Computed values

DFT-r2SCAN gives FeRhScZr (P4mm, #99) a Sc 3d projected DOS at the Fermi level (states/eV per Sc atom) of 0.19, a Zr 4d projected DOS at the Fermi level (states/eV per Zr atom) of 0.22, a Fe 3d projected DOS at the Fermi level (states/eV per Fe atom) of 0.29 and a Rh 4d projected DOS at the Fermi level (states/eV per Rh atom) of 0.21.
DFT-r2SCAN gives Y5In2Ge2 (Cmce) an Y 4d projected DOS at the Fermi level (states/eV per Y atom) of 0.75, an In 5s projected DOS at the Fermi level (states/eV per In atom) of 0.040, an In 5p projected DOS at the Fermi level (states/eV per In atom) of 0.78, a Ge 4s projected DOS at the Fermi level (states/eV per Ge atom) of 0.013 and a Ge 4p projected DOS at the Fermi level (states/eV per Ge atom) of 0.14.
r²SCAN+rVV10 predicts that CrSe4V (P2/m, #10) has a Cr 3d projected DOS at the Fermi level (states/eV per Cr atom) of 0.48, a V 3d projected DOS at the Fermi level (states/eV per V atom) of 0.99 and a Se 4p projected DOS at the Fermi level (states/eV per Se atom) of 0.35.
DFT-r2SCAN predicts that AgGa4Sn3Sr2 (P-4m2, #115) has a Sr 4d projected DOS at the Fermi level (states/eV per Sr atom) of 0.30, an Ag 4d projected DOS at the Fermi level (states/eV per Ag atom) of 0.061, a Ga 4s projected DOS at the Fermi level (states/eV per Ga atom) of 0.11, a Ga 4p projected DOS at the Fermi level (states/eV per Ga atom) of 0.33, a Sn 5s projected DOS at the Fermi level (states/eV per Sn atom) of 0.075 and a Sn 5p projected DOS at the Fermi level (states/eV per Sn atom) of 0.20.
DFT-r2SCAN gives Nb2Pd5Pt5 (C2/m, #12) a Nb 4d projected DOS at the Fermi level (states/eV per Nb atom) of 0.57, a Pd 4d projected DOS at the Fermi level (states/eV per Pd atom) of 0.35 and a Pt 5d projected DOS at the Fermi level (states/eV per Pt atom) of 0.40.
DFT-r2SCAN predicts that La2Pd3Zn6 (P-62m) has a La 5d projected DOS at the Fermi level (states/eV per La atom) of 0.91, a La 4f projected DOS at the Fermi level (states/eV per La atom) of 0.13, a Pd 4d projected DOS at the Fermi level (states/eV per Pd atom) of 0.15 and a Zn 3d projected DOS at the Fermi level (states/eV per Zn atom) of 0.007.
DFT-r2SCAN predicts that As5La3Sc (P63/mcm, #193) has a La 5d projected DOS at the Fermi level (states/eV per La atom) of 0.082, a La 4f projected DOS at the Fermi level (states/eV per La atom) of 0.058, a Sc 3d projected DOS at the Fermi level (states/eV per Sc atom) of 0.11, an As 4s projected DOS at the Fermi level (states/eV per As atom) of 0.009 and an As 4p projected DOS at the Fermi level (states/eV per As atom) of 0.34.
DFT-r2SCAN gives Ni15CuAl4 (P4/mmm) a Ni 3d projected DOS at the Fermi level (states/eV per Ni atom) of 0.64, a Cu 3d projected DOS at the Fermi level (states/eV per Cu atom) of 0.35 and an Al 3p projected DOS at the Fermi level (states/eV per Al atom) of 0.14.
DFT-r2SCAN gives Ge3La2Ni4Sb (P4mm, #99) a La 5d projected DOS at the Fermi level (states/eV per La atom) of 0.75, a La 4f projected DOS at the Fermi level (states/eV per La atom) of 0.082, a Ni 3d projected DOS at the Fermi level (states/eV per Ni atom) of 0.81, a Ge 4s projected DOS at the Fermi level (states/eV per Ge atom) of 0.046, a Ge 4p projected DOS at the Fermi level (states/eV per Ge atom) of 0.39 and a Sb 5s projected DOS at the Fermi level (states/eV per Sb atom) of 0.041.
DFT-r2SCAN gives Au8Cu2In (C2/m, #12) a Cu 3d projected DOS at the Fermi level (states/eV per Cu atom) of 0.11, an Au 5d projected DOS at the Fermi level (states/eV per Au atom) of 0.079, an In 5s projected DOS at the Fermi level (states/eV per In atom) of 0.17 and an In 5p projected DOS at the Fermi level (states/eV per In atom) of 0.38.
r²SCAN+rVV10 gives C3Y3Zn (Pmma, #51) an Y 4d projected DOS at the Fermi level (states/eV per Y atom) of 0.37, a Zn 3d projected DOS at the Fermi level (states/eV per Zn atom) of 0.011 and a C 2p projected DOS at the Fermi level (states/eV per C atom) of 0.13.
DFT-r2SCAN predicts that YHf2Ga4 (I4/mmm) has an Y 4d projected DOS at the Fermi level (states/eV per Y atom) of 0.68, a Hf 5d projected DOS at the Fermi level (states/eV per Hf atom) of 1.11, a Ga 4s projected DOS at the Fermi level (states/eV per Ga atom) of 0.014 and a Ga 4p projected DOS at the Fermi level (states/eV per Ga atom) of 0.22.
r²SCAN+rVV10 predicts that Bi3Pd (Im-3, #204) has a Pd 4d projected DOS at the Fermi level (states/eV per Pd atom) of 0.31, a Bi 6s projected DOS at the Fermi level (states/eV per Bi atom) of 0.078 and a Bi 6p projected DOS at the Fermi level (states/eV per Bi atom) of 0.46.
DFT-r2SCAN gives Mg9In2Sn (P4/mmm) an In 5s projected DOS at the Fermi level (states/eV per In atom) of 0.064, an In 5p projected DOS at the Fermi level (states/eV per In atom) of 0.72, a Sn 5s projected DOS at the Fermi level (states/eV per Sn atom) of 0.051 and a Sn 5p projected DOS at the Fermi level (states/eV per Sn atom) of 0.47.
DFT-r2SCAN predicts that C3SY6 (P21/m, #11) has an Y 4d projected DOS at the Fermi level (states/eV per Y atom) of 0.49, a C 2p projected DOS at the Fermi level (states/eV per C atom) of 0.062 and a S 3p projected DOS at the Fermi level (states/eV per S atom) of 0.036.
r²SCAN+rVV10 predicts that Sr2LaN2 (R-3m) has a Sr 4d projected DOS at the Fermi level (states/eV per Sr atom) of 0.21, a La 5d projected DOS at the Fermi level (states/eV per La atom) of 0.047, a La 4f projected DOS at the Fermi level (states/eV per La atom) of 0.004 and a N 2p projected DOS at the Fermi level (states/eV per N atom) of 0.055.